Computed values

With optB88-vdW//rev-vdW-DF2, we obtain for the reaction COH* → OH* + C* on Ru(10-11) (remark: not checked against measurements) a reaction energy (each species adsorbed separately) of -0.73 eV.

Calculations on the reaction O-H* + Mo(NMe2)4 → O-Mo(NMe2)3* + HNMe2 (Mo(NMe2)4 = tetrakis(dimethylamido)molybdenum) on amorphous Al2O3 with 7.2 OH/nm² (supercell area of 1.11 nm²) with r2SCAN+rVV10 (remark: not checked against measurements; one patch of a glass that a learned potential made; the slab has a lower form) yield a reaction energy (from the separated reactants to the separated products) of -0.84 eV and a reaction energy (from the separated reactants to the separated products, with the surface annealed) of -1.42 eV.